First-principles data

## non-crystalline In-Zn oxide of metal composition In:Zn = 1:5, O atom (of a hydroxyl; neighbours Zn at 2.04 Å (which has 4 O), Zn at 2.13 Å (4 O), Zn at 2.17 Å (5 O); H at 0.975 Å; 0.97 Å from the defect) at interstitial H (charge +1; as a hydroxyl; nearest metals Zn at 2.4 Å, Zn at 2.4 Å, Zn at 2.5 Å, Zn at 2.8 Å and Zn at 2.8 Å)
HSE06 ΔSCF on r²SCAN geometries results
remark: a learned potential made the glass; without the cell's charged background, about 0.2 eV higher per unit of positive charge
O 1s core-level shift (CLS) from the mean O binding energy in the pristine film: 1.67 eV

## Ge(100)-(2×1):H with H–Ge–Ge–H dimers, surface Ge atom (bonded to 3 O of the adsorbate; 2.4 Å above the adsorbate-free surface's top heavy atom) beside reacted RuO4 (split into GeHO3Ru (with GeH from the slab, on Ge) and O (on Ge)), θ = 0.78 nm⁻²
r²SCAN+rVV10 results
remark: other products may be lower
shortest Ge(surface)–O(adsorbate) bond length: 1.85 angstrom
maximum bond length r_max(Ge–O_ads): 2.04 angstrom

## amorphous InGaZnO_x (In/Ga/Zn molar ratio 3/1/2), O atom (neighbours Zn at 1.98 Å (which has 4 O), Zn at 2.04 Å (4 O), In at 2.18 Å (5 O), In at 2.26 Å (5 O); 2.41 Å from the defect) at an O vacancy (charge +2; the missing O was bonded to 2 In and 1 Zn; nearest metals Zn at 2.2 Å, In at 2.6 Å, In at 2.6 Å, Zn at 2.9 Å and In at 3.1 Å)
HSE06 ΔSCF on r²SCAN geometries results
remark: not checked against measurements; a learned potential made the glass; without the cell's charged background, about 0.2 eV higher per unit of positive charge
O 1s core-level shift (CLS) from the mean O binding energy in the pristine film: 0.79 eV

## (10-10) surface of LaCl3, reaction La* + 3 Cl* + 3 Htfac(g) → La vacancy + La(tfac)3(g) + 3 HCl(g) (tfac = trifluoroacetylacetonate) at a top La atom (originally bonded to 8 Cl), 1.96 nm² surface cell
ωB97M-V//r²SCAN+rVV10 results
remark: r2SCAN+rVV10 missed its lab check on which materials etch
total reaction energy per atom removed: 4.07 eV

## BAs (F-43m), interstitial O at the B core of the 90° Shockley partial, Burgers vector 1/6⟨112⟩, line along ⟨110⟩, glide plane (111), core structure: glide set, with the double-period reconstruction, one defect per 13.5 Å of line
r²SCAN results
remark: this method missed its lab check in Si
segregation energy to the dislocation with EF at VBM + 0.11 eV, sign chosen so that positive means attraction: 2.34 eV
segregation energy to the dislocation with EF at VBM + 0.54 eV, sign chosen so that positive means attraction: 2.34 eV

## amorphous Ga2O3, O atom (bonded to 3 Ga; 3.33 Å from the defect) at an O vacancy (charge +2; the missing O was bonded to 3 Ga; nearest metals Ga at 1.9 Å, Ga at 2.1 Å, Ga at 2.4 Å, Ga at 3.5 Å and Ga at 3.5 Å)
LAK on r²SCAN geometries results
remark: such values missed their lab check; a learned potential made the glass
¹⁷O C_Q: 5.21 MHz

## β-Si3N4(0001) termination carrying 6.0 NH2 + 6.0 NH per nm², Si atom (in C4H13N2Si; bonded to H and 2 N, and to N of the surface) of the adsorbed product of the step N-SiH2(NHtBu)* + NH2 → N-SiH(NH2)(NHtBu)* + H (earlier: SiH2(NHtBu)2 binds at N-H and loses NHtBu as tBuNH2), θ = 0.67 nm⁻²
r²SCAN ΔSCF on r²SCAN+rVV10 geometries results
remark: its lab check passed, but had no case like this; the product may have lower forms
BE(Si 2p3/2) relative to E_vac of the surface prior to adsorption (single-line experimental calibration): 105.12 eV
Si 2p3/2 chemical shift referenced to the substrate's own Si 2p3/2 line: 0.45 eV
Si 2p3/2 XPS shift due to initial-state effects, measured from the substrate's own peak: -0.09 eV
screening component of the substrate-referenced silicon 2p3/2 binding-energy shift: 0.54 eV

## single Ga-for-Si substitution 1.6 Å under the mixed Ni–Si termination of NiSi(010), lattice constants ordered b < a < c
r²SCAN+rVV10 on rescaled rev-vdW-DF2 geometries results
remark: the same calculation in rev-vdW-DF2 missed its lab check on pure metals
substitutional impurity formation energy (μ_Ga set by gaseous GaH3 minus 3/2 H2, μ_Si by bulk solid Si): -1.11 eV
segregation energy relative to the equivalent site 5.0 Å below the surface (negative if this site is favored): 0.17 eV

## clean strained Si(001)-(2×1), ε∥ = +3.0%, neutral Ga atom on Si's site, 2.51 nm² surface cell
rev-vdW-DF2//r²SCAN+rVV10 results
remark: r2SCAN+rVV10 missed its lab check; a bare dimer is flat rather than buckled in some state; a structure isn't fully relaxed; its electronic state is in doubt; on this stretched face a flat dimer may be lower; the reference has a trapped carrier, so it depends on that one's depth
second-layer (first subsurface layer) segregation energy, referenced to the ninth layer, negative if favourable: -0.61 eV
ΔE(9→6), negative when favorable: -0.01 eV

## adsorbed C2H5 on Mo(110) with preadsorbed F at 10.7 atoms/nm², surface cell area 1.12 nm²
optB88-vdW//rev-vdW-DF2 results
remark: the same calculation in rev-vdW-DF2 missed its lab check on clean surfaces; the layer rearranges into a higher form than its reference, and a lower one may exist; the layer has a lower arrangement that the search missed
formation energy referenced to gas-phase CH4 and H2: 0.86 eV
adsorption energy difference from the bare surface (positive if weaker): 0.37 eV

## threefold-coordinated Ge atom with one dangling bond and three Ge neighbours, near the interface between GeO2 and Ge(111), 1.0 Å into the Ge from interface 1, total charge 0, reaction: Ge• + H2 → Ge-H + H
r²SCAN+rVV10 results
remark: one path at one site in one model; the released atom ends up bonded, not free; may include a change elsewhere in the stack; not checked against measurements
ΔETS vs. DB⁰ + H2(g): 1.29 eV
energy of the final state with respect to the neutral dangling bond plus free H2: 0.46 eV

## amorphous GeS2, reaction S-S + NH3 → S-NH2 + H-S of one molecule with one S-S bond, at one 2.02 Å bond picked as typical, with the attacked S bonded to 1 S and 1 Ge, and the leaving S to 1 S and 1 Ge at an angle of 105° to the bond
PBE0-D3(BJ) on r²SCAN+rVV10 geometries results
remark: the same calculation in r2SCAN+rVV10 missed its lab check on reaction energies; a learned potential made the glass
ΔEr with respect to the isolated gas molecule and the empty glass host (exothermic if < 0): 0.33 eV